Computed values

According to HSE06 on r2SCAN geometries, SnO<sub>2</sub> (P42/mnm) with a substitutional vanadium concentration of 1.1×10²¹ cm⁻³ (4.17% of the tin positions) (periodic array of neutral dopants, at the undoped r2SCAN lattice, no spin-orbit coupling) (remark: not checked against measurements) has a mean energy of the 2nd-lowest spin-majority V d-like level in the CB above the VB edge of 5.28 eV, a bottom of the second-lowest majority-spin vanadium d level in the conduction band above the valence band edge of 5.17 eV, a maximum energy of the second-lowest majority-spin V d level within the conduction band above the VBM of 5.33 eV, a filling of the second-lowest majority-spin V d level in the conduction band of 0.0 % and a share on V of the second-lowest majority-spin V d level in the conduction band of 40 %.